First-principles data

## In2 Mg6 Sr1 in #123
DFT-r2SCAN results
ratio of absorption cross-section to particle volume for a small sphere suspended in water at wavelengths of 400 to 700 nm: 12 μm²/μm³
ratio of absorption cross-section to particle volume for a small sphere suspended in water at wavelengths of 700 to 1350 nm: 3.3 μm²/μm³

## Pd5HgAs in P4/mmm
DFT-r2SCAN results
ratio of absorption cross-section to particle volume for a small sphere suspended in water at wavelengths of 400 to 700 nm: 18 μm²/μm³
ratio of absorption cross-section to particle volume for a small sphere suspended in water at wavelengths of 700 to 1350 nm: 4.8 μm²/μm³

## Pt3 Rh4 Zn1 in #12
DFT-r2SCAN results
ratio of absorption cross-section to particle volume for a small sphere suspended in water at wavelengths of 400 to 700 nm: 9.9 μm²/μm³
ratio of absorption cross-section to particle volume for a small sphere suspended in water at wavelengths of 700 to 1350 nm: 1.9 μm²/μm³

## Li4 Nb1 O4 in #87
DFT-r2SCAN results
ratio of absorption cross-section to particle volume for a small sphere suspended in water at wavelengths of 400 to 700 nm: 33 μm²/μm³
ratio of absorption cross-section to particle volume for a small sphere suspended in water at wavelengths of 700 to 1350 nm: 0.76 μm²/μm³